Simulation summary

With RPBE + transition-state theory with r2SCAN vibrations, we obtain for Al_ads on the Al/Cu-terminated (20-1) surface of CuAl (C2/m) (topmost atoms moved to the most stable positions found in the ideal cut's cell, axes with β = 125°) (remark: the same calculation in r2SCAN missed its lab check on pure metals' adatoms; this form of the face wouldn't be stable in equilibrium) a log10 of the defect's own diffusion coefficient in cm²/s at 300 °C (across [0-10]) of -10.0, a log10 of the surface mass-transport diffusivity δD in cm³/s at 100 °C (across [0-10], stoichiometric crystal) of -24.7, a log10 of the surface mass-transport diffusivity δD in cm³/s at 300 °C (across [0-10], stoichiometric crystal) of -19.1 and a log10 of the surface mass-transport diffusivity δD in cm³/s at 400 °C (across [0-10], stoichiometric crystal) of -17.5.
Calculations on a silicon self-interstitial (Si_i) in HfSi (Pnma, No. 62) with RPBE + transition-state theory with r2SCAN vibrations (remark: the same calculation in r2SCAN missed its lab check on diffusion in compounds) yield a log10 of the defect's own diffusion coefficient in cm²/s at 300 °C (along b) of -15.1.
Calculations on the Ru vacancy on the Si-terminated (210) surface of CsCl-type RuSi (bulk-truncated surface, most stable termination) with PBEsol + transition-state theory with r2SCAN vibrations (remark: the same calculation in r2SCAN missed its lab check on pure metals' adatoms; this ideal face wouldn't be stable in equilibrium) yield a log10 of the defect's own diffusion coefficient in cm²/s at 300 °C (along [001]) of -11.8.
With PBEsol + transition-state theory with r2SCAN vibrations, we obtain for the Rh vacancy on Si-terminated B20 RhSi(111) (ideal cut, lowest-energy termination) (remark: the same calculation in r2SCAN missed its lab check on pure metals' adatoms; a lower path may exist; this ideal face wouldn't be stable in equilibrium) a log10 of the defect's own diffusion coefficient in cm²/s at 300 °C of -20.8, a log10 of the surface mass-transport diffusivity δD in cm³/s at 100 °C (stoichiometric crystal) of -61.5, a log10 of the surface mass-transport diffusivity δD in cm³/s at 300 °C (stoichiometric crystal) of -42.3 and a log10 of the surface mass-transport diffusivity δD in cm³/s at 400 °C (stoichiometric crystal) of -37.0.
With PBEsol + transition-state theory with r2SCAN vibrations, we obtain for the Au adatom on Al-terminated fluorite AuAl2(111) (bulk-truncated surface, most stable termination) (remark: the same calculation in r2SCAN missed its lab check on pure metals' adatoms; this ideal face wouldn't be stable in equilibrium) a log10 of the defect's own diffusion coefficient in cm²/s at 300 °C of -10.9, a log10 of the surface mass-transport diffusivity δD in cm³/s at 100 °C (stoichiometric crystal) of -27.9, a log10 of the surface mass-transport diffusivity δD in cm³/s at 300 °C (stoichiometric crystal) of -21.8 and a log10 of the surface mass-transport diffusivity δD in cm³/s at 400 °C (stoichiometric crystal) of -20.1.
With r2SCAN + transition-state theory with r2SCAN vibrations, we obtain for the Si vacancy on Si-terminated MnP-type NiSi(101) (top atoms shifted to the lowest form found in the cut's own cell) (remark: this method missed its lab check on pure metals' adatoms; this form of the face wouldn't be stable in equilibrium) a log10 of the defect's own diffusion coefficient in cm²/s at 300 °C (along [010]) of -5.6, a log10 of the surface mass-transport diffusivity δD in cm³/s at 100 °C (along [010], stoichiometric crystal) of -24.7, a log10 of the surface mass-transport diffusivity δD in cm³/s at 300 °C (along [010], stoichiometric crystal) of -20.4 and a log10 of the surface mass-transport diffusivity δD in cm³/s at 400 °C (along [010], stoichiometric crystal) of -19.2.
With RPBE + transition-state theory with r2SCAN vibrations, we obtain for a surface Ir vacancy on Ir/Si-terminated IrSi(010) (MnP structure) (ideal truncation of the bulk crystal) (remark: the same calculation in r2SCAN missed its lab check on pure metals' adatoms; the perfect crystal would probably distort at 0 K; a lower path may exist; this ideal face wouldn't be stable in equilibrium; the crystal distorts easily, so it may depend on the cell) a log10 of the defect's own diffusion coefficient in cm²/s at 300 °C (along [100]) of -11.0.
With RPBE + transition-state theory with r2SCAN vibrations, we obtain for the Rh surface vacancy on CsCl-structured RhAl(211) with mixed Al–Rh termination (ideal truncation of the bulk crystal) (remark: the same calculation in r2SCAN missed its lab check on pure metals' adatoms; this ideal face wouldn't be stable in equilibrium) a log10 of the defect's own diffusion coefficient in cm²/s at 300 °C (across [01-1]) of -23.6.
With RPBE + transition-state theory with r2SCAN vibrations, we obtain for the Li adatom on Al/Li-terminated L12 Al3Li(111) (top atoms shifted to the lowest form found in the cut's own cell) (remark: the same calculation in r2SCAN missed its lab check on pure metals' adatoms; this form of the face wouldn't be stable in equilibrium) a log10 of the defect's own diffusion coefficient in cm²/s at 300 °C (along [10-1]) of -4.4, a log10 of the surface mass-transport diffusivity δD in cm³/s at 100 °C (along [10-1], stoichiometric crystal) of -16.4, a log10 of the surface mass-transport diffusivity δD in cm³/s at 300 °C (along [10-1], stoichiometric crystal) of -14.1 and a log10 of the surface mass-transport diffusivity δD in cm³/s at 400 °C (along [10-1], stoichiometric crystal) of -13.5.
Calculations on complex of one Ni atom on an Al site and one Al vacancy in Ni2Al3 (P-3m1, No. 164) with RPBE + transition-state theory with r2SCAN vibrations (remark: the same calculation in r2SCAN missed its lab check on diffusion in compounds; its lowest form is Ni vacancy plus 2 × Ni on Al's site; a lower path may exist) yield a log10 of the defect's own diffusion coefficient in cm²/s at 300 °C (in the basal plane) of -13.8.
With RPBE + transition-state theory with r2SCAN vibrations, we obtain for an aluminum vacancy (V_Al) in Al4Ca (I4/mmm, No. 139) (remark: the same calculation in r2SCAN missed its lab check on diffusion in compounds) a log10 of the defect's own diffusion coefficient in cm²/s at 300 °C (along c) of -4.0.
With r2SCAN + transition-state theory with r2SCAN vibrations, we obtain for Ru–Al vacancy pair in Ru2Al3 (I4/mmm, No. 139) (remark: this method missed its lab check on diffusion in compounds; a lower path may exist; uses lower magnetic states in which it wasn't relaxed) a log10 of the defect's own diffusion coefficient in cm²/s at 300 °C (along c) of -22.7.
Calculations on the Mo adatom on Mo/Si-terminated A15 Mo3Si(100) (bulk-truncated surface, most stable termination) with r2SCAN + transition-state theory with r2SCAN vibrations (remark: this method missed its lab check on pure metals' adatoms) yield a log10 of the defect's own diffusion coefficient in cm²/s at 300 °C (along the faster of two perpendicular surface axes) of -17.7, a log10 of the surface mass-transport diffusivity δD in cm³/s at 100 °C (along the faster of two perpendicular surface axes, stoichiometric crystal) of -51.1, a log10 of the surface mass-transport diffusivity δD in cm³/s at 300 °C (along the faster of two perpendicular surface axes, stoichiometric crystal) of -36.7 and a log10 of the surface mass-transport diffusivity δD in cm³/s at 400 °C (along the faster of two perpendicular surface axes, stoichiometric crystal) of -32.7.
Calculations on complex of one Al atom on an Nb site and one Nb vacancy in Al3Nb (I4/mmm, No. 139) (D0_22 structure) with RPBE + transition-state theory with r2SCAN vibrations (remark: the same calculation in r2SCAN missed its lab check on diffusion in compounds) yield a log10 of the defect's own diffusion coefficient in cm²/s at 300 °C (along c) of -45.8.
With RPBE + transition-state theory with r2SCAN vibrations, we obtain for an adsorbed Si atom on the mixed Si–Ti termination of C49-type TiSi2(001) (ideal truncation of the bulk crystal) (remark: the same calculation in r2SCAN missed its lab check on pure metals' adatoms; this ideal face wouldn't be stable in equilibrium) a log10 of the defect's own diffusion coefficient in cm²/s at 300 °C (across [100]) of -14.0.
With r2SCAN + transition-state theory with r2SCAN vibrations, we obtain for the Si surface vacancy on CrB-structured ScSi(010) with mixed Sc–Si termination (bulk-truncated surface, most stable termination) (remark: this method missed its lab check on pure metals' adatoms; uses lower magnetic states in which it wasn't relaxed) a log10 of the defect's own diffusion coefficient in cm²/s at 300 °C (along [001]) of -24.5, a log10 of the surface mass-transport diffusivity δD in cm³/s at 100 °C (along [001], stoichiometric crystal) of -68.9, a log10 of the surface mass-transport diffusivity δD in cm³/s at 300 °C (along [001], stoichiometric crystal) of -47.4 and a log10 of the surface mass-transport diffusivity δD in cm³/s at 400 °C (along [001], stoichiometric crystal) of -41.4.
With r2SCAN + transition-state theory with r2SCAN vibrations, we obtain for the Si adatom on Lu/Si-terminated CrB-type LuSi(001) (ideal cut) (remark: this method missed its lab check on pure metals' adatoms; this ideal face wouldn't be stable in equilibrium) a log10 of the defect's own diffusion coefficient in cm²/s at 300 °C (along [100]) of -15.1.
Calculations on the Ni adatom on Al/Ni-terminated CsCl-type NiAl(211) (ideal cut) with r2SCAN + transition-state theory with r2SCAN vibrations (remark: this method missed its lab check on pure metals' adatoms; its lowest form is Ni on Al's site plus Al adatom; uses lower magnetic states in which it wasn't relaxed) yield a log10 of the defect's own diffusion coefficient in cm²/s at 300 °C (along [01-1]) of -12.6, a log10 of the surface mass-transport diffusivity δD in cm³/s at 100 °C (along [01-1], stoichiometric crystal) of -33.6, a log10 of the surface mass-transport diffusivity δD in cm³/s at 300 °C (along [01-1], stoichiometric crystal) of -25.3 and a log10 of the surface mass-transport diffusivity δD in cm³/s at 400 °C (along [01-1], stoichiometric crystal) of -23.0.
With r2SCAN + transition-state theory with r2SCAN vibrations, we obtain for an adsorbed Hf atom on the mixed Hf–Si termination of C49-type HfSi2(001) (ideal truncation of the bulk crystal) (remark: this method missed its lab check on pure metals' adatoms; its lowest form is Hf on Si's site plus Si adatom; a lower path may exist; uses lower magnetic states in which it wasn't relaxed; this ideal face wouldn't be stable in equilibrium) a log10 of the defect's own diffusion coefficient in cm²/s at 300 °C (along [100]) of -13.6, a log10 of the surface mass-transport diffusivity δD in cm³/s at 100 °C (along [100], stoichiometric crystal) of -55.7, a log10 of the surface mass-transport diffusivity δD in cm³/s at 300 °C (along [100], stoichiometric crystal) of -39.5 and a log10 of the surface mass-transport diffusivity δD in cm³/s at 400 °C (along [100], stoichiometric crystal) of -35.0.
Calculations on the Al vacancy on Al-terminated D023 Al3Zr(110) (ideal cut, lowest-energy termination) with r2SCAN + transition-state theory with r2SCAN vibrations (remark: this method missed its lab check on pure metals' adatoms) yield a log10 of the defect's own diffusion coefficient in cm²/s at 300 °C (across [-110]) of -12.8, a log10 of the surface mass-transport diffusivity δD in cm³/s at 100 °C (across [-110], stoichiometric crystal) of -36.1, a log10 of the surface mass-transport diffusivity δD in cm³/s at 300 °C (across [-110], stoichiometric crystal) of -26.7 and a log10 of the surface mass-transport diffusivity δD in cm³/s at 400 °C (across [-110], stoichiometric crystal) of -24.1.
With RPBE + transition-state theory with r2SCAN vibrations, we obtain for the Ta vacancy on Si-terminated CuAl2-type Ta2Si(211) (ideal cut) (remark: the same calculation in r2SCAN missed its lab check on pure metals' adatoms; another, rearranged cut of this plane is lower; this ideal face wouldn't be stable in equilibrium) a log10 of the defect's own diffusion coefficient in cm²/s at 300 °C (along [-111]) of -15.9.
With RPBE + transition-state theory with r2SCAN vibrations, we obtain for a silicon self-interstitial (Si_i) in ZrSi2 (Cmcm, No. 63) (remark: the same calculation in r2SCAN missed its lab check on diffusion in compounds) a log10 of the defect's own diffusion coefficient in cm²/s at 300 °C (along b) of -10.8.
Calculations on the Pt adatom on Al-terminated fluorite PtAl2(111) (bulk-truncated surface, most stable termination) with RPBE + transition-state theory with r2SCAN vibrations (remark: the same calculation in r2SCAN missed its lab check on pure metals' adatoms; a lower form of the defect may exist) yield a log10 of the defect's own diffusion coefficient in cm²/s at 300 °C of -14.2, a log10 of the surface mass-transport diffusivity δD in cm³/s at 100 °C (stoichiometric crystal) of -42.5, a log10 of the surface mass-transport diffusivity δD in cm³/s at 300 °C (stoichiometric crystal) of -30.8 and a log10 of the surface mass-transport diffusivity δD in cm³/s at 400 °C (stoichiometric crystal) of -27.6.
With RPBE + transition-state theory with r2SCAN vibrations, we obtain for an aluminum vacancy (V_Al) in Al8Mo3 (C2/m, No. 12) (lattice parameter β = 101 deg) (remark: the same calculation in r2SCAN missed its lab check on diffusion in compounds) a log10 of the defect's own diffusion coefficient in cm²/s at 300 °C (along b) of -7.9.
Calculations on Al on Pt's site paired with one Pt vacancy in PtAl (P213) with RPBE + transition-state theory with r2SCAN vibrations (remark: the same calculation in r2SCAN missed its lab check on diffusion in compounds) yield a log10 of the defect's own diffusion coefficient in cm²/s at 300 °C of -21.2.
With RPBE + transition-state theory with r2SCAN vibrations, we obtain for the Al adatom on the Al-terminated D0_22 Al3Hf(001) surface (surface reconstructed within the as-cleaved cell, lowest-energy structure found) (remark: the same calculation in r2SCAN missed its lab check on pure metals' adatoms) a log10 of the defect's own diffusion coefficient in cm²/s at 300 °C of -8.9, a log10 of the surface mass-transport diffusivity δD in cm³/s at 100 °C (stoichiometric crystal) of -23.0, a log10 of the surface mass-transport diffusivity δD in cm³/s at 300 °C (stoichiometric crystal) of -18.5 and a log10 of the surface mass-transport diffusivity δD in cm³/s at 400 °C (stoichiometric crystal) of -17.3.
Calculations on an aluminum self-interstitial (Al_i) in AuAl (P21/m, No. 11) (lattice parameter β = 92 deg) with RPBE + transition-state theory with r2SCAN vibrations (remark: the same calculation in r2SCAN missed its lab check on diffusion in compounds; a lower path may exist) yield a log10 of the defect's own diffusion coefficient in cm²/s at 300 °C (across (100)) of -4.6.
Calculations on the Si surface vacancy on Si/Ta-terminated C40-TaSi2(11-20) (bulk-truncated surface, most stable termination) with r2SCAN + transition-state theory with r2SCAN vibrations (remark: this method missed its lab check on pure metals' adatoms; its lowest form is Si vacancy plus Si on Ta's site plus Ta on Si's site; this ideal face wouldn't be stable in equilibrium) yield a log10 of the defect's own diffusion coefficient in cm²/s at 300 °C (along [001]) of -18.2, a log10 of the surface mass-transport diffusivity δD in cm³/s at 100 °C (along [001], stoichiometric crystal) of -50.6, a log10 of the surface mass-transport diffusivity δD in cm³/s at 300 °C (along [001], stoichiometric crystal) of -35.8 and a log10 of the surface mass-transport diffusivity δD in cm³/s at 400 °C (along [001], stoichiometric crystal) of -31.6.
Calculations on Si on Pd's site paired with one Pd vacancy in Pd2Si (P-62m) with RPBE + transition-state theory with r2SCAN vibrations (remark: the same calculation in r2SCAN missed its lab check on diffusion in compounds; its lowest form is 2 × Pd vacancy plus Si interstitial; the vibrations may not be converged with the k-points; a lower path may exist; may depend on the cell's size; the crystal distorts easily, so it may depend on the cell; may be far off, as the crystal is nearly unstable) yield a log10 of the defect's own diffusion coefficient in cm²/s at 300 °C (along c) of -11.8.